Calculated properties

Crystal	Symmetry	Theory	K_HSE06 [GPa]	Modulus of rigidity from HSE06 [GPa]	Modulus of elasticity (HSE06) [GPa]	measured
CaZnF4	I41/a	HSE	71.7	26	70	-
zinc-blende ZnSe	F-43m	HSE	62	29	76	bulk modulus = 64.57 GPa, shear modulus = 28.5 GPa (polycrystal), Young's modulus = 67 GPa (zincblende)